Calculated properties

r2SCAN meta-GGA predicts that monoclinic Nb2Cu2TlRb3O2Te6 (P21, No. 4) has a shear modulus of 7 GPa and a Young's modulus of 18 GPa.

G0W0@r2SCAN (with r2SCAN's spin-orbit coupling added) predicts that trigonal Nb3TeBrCl6 (P3m1, No. 156) has a calculated least direct gap by G0W0 with spin-orbit coupling of 1.67 eV and a calculated excess of the least direct gap over the band gap by G0W0 with spin-orbit coupling of 0.00 eV.

r2SCAN+rVV10 predicts that trigonal W16Ta2LiKSe6S30 (P-3m1, No. 164) has a shear modulus of 29 GPa and a Young's modulus of 70 GPa.

r2SCAN meta-GGA predicts that a monoclinic NS2AsF6(11-1) slab (C2/m, No. 12) (remark: on (11−1), next to S) has a barrier to splitting gaseous H2 in r2SCAN of 0.96 eV, an energy of H2's fragments side by side in r2SCAN of -0.49 eV and a transition-state energy for splitting H2 in r2SCAN of 0.96 eV.

r2SCAN meta-GGA predicts that hexagonal TaTi2C2N (P63/mmc, No. 194) has a density of 8.49 g/cm³, an energy above competing phases of 19 meV/atom, a cohesive energy of 7.46 eV/atom and a states at Fermi level of 0.23 per eV per atom.

r2SCAN meta-GGA gives Ni3ZnGa2 (P-3m1) an energy of formation of -0.35 eV/atom.

HSE06 hybrid DFT gives monoclinic Sc4Ni5Mg10O21 (C2/m, No. 12) a calculated band gap of 4.91 eV.

r2SCAN meta-GGA predicts that NaSn2F9 (P-3c1) has a bulk modulus of 18 GPa.